Compound	Symmetry	Method	Calculated minimum direct band gap [eV]	Calculated fundamental gap including spin–orbit effects [eV]
Na3OsH7	P42/mnm	DFT (r2SCAN)	3.03	2.92